{"compound": "isolated slab with 4 metal-atom layers built from bulk ferroelectric Pca21 HfO2 in the (101) orientation", "system": "polar axis c, with 1 × (F⁻ added on the positive face and O replaced by F on the negative face) per 36 Å² cell", "method": "r2SCAN+rVV10", "remark": "not checked against measurements; the k-mesh can miss a band edge", "ionisation energy E_I on the P+ side [eV]": 6.84, "ionisation potential at the negatively polarised face [eV]": 7.53, "electron affinity E_vac − E_C on the side with positive bound polarization charge [eV]": 2.53, "electron affinity of the negative polar surface [eV]": 3.22, "theoretical energy band gap (counting any surface states) [eV]": 4.31}
{"compound": "a free-standing (011) film of 12 cation layers cut from monoclinic (P21/c) ZrO2", "system": "bare", "method": "one-shot HSE06 on r2SCAN+rVV10 orbitals and geometries", "remark": "this method missed its lab check; the k-mesh can miss a band edge", "bulk-referenced ionization potential (average of the two surfaces) [eV]": 7.01}
{"compound": "free-standing (011) slab of monoclinic (P21/c) Hf0.5Zr0.5O2 with 10 cation layers", "system": "Hf and Zr in alternate planes, bare", "method": "one-shot HSE06 on r2SCAN+rVV10 orbitals and geometries", "remark": "this method missed its lab check; the k-mesh can miss a band edge", "bulk-referenced ionization potential (average of the two surfaces) [eV]": 7.04}